Calculated properties

AgInP2O7 (P21/c) / r2SCAN / field gradient Vzz (Ag): -7.93 ×10²¹ V/m² / field gradient's asymmetry (Ag): 0.16 / field gradient Vzz (In): 2.88 ×10²¹ V/m² / field gradient's asymmetry (In): 0.45 / quadrupole coupling size (In): 53.8 MHz / highest NQR line (In): 8.82 MHz
TiTaB3 (Cmcm) / r2SCAN / field gradient Vzz (Ti): 1.87 ×10²¹ V/m² / field gradient's asymmetry (Ti): 0.56 / quadrupole coupling size (Ti): 11.1 MHz / highest NQR line (Ti): 2.31 MHz / field gradient Vzz (Ta): -9.07 ×10²¹ V/m² / field gradient's asymmetry (Ta): 0.45
MgPdZnIn (Pmmm, No. 47) / r2SCAN / field gradient Vzz (Mg): 0.56 ×10²¹ V/m² / field gradient's asymmetry (Mg): 0.05 / quadrupole coupling size (Mg): 2.67 MHz / highest NQR line (Mg): 0.801 MHz / field gradient Vzz (Pd): 1.98 ×10²¹ V/m² / field gradient's asymmetry (Pd): 0.11
MgPtCu4 (F-43m, No. 216) / r2SCAN / field gradient Vzz (Mg): 0.00 ×10²¹ V/m² / field gradient Vzz (Pt): 0.00 ×10²¹ V/m² / field gradient Vzz (Cu): -2.09 ×10²¹ V/m² / field gradient's asymmetry (Cu): 0.00 / quadrupole coupling size (Cu): 11.1 MHz / highest NQR line (Cu): 5.57 MHz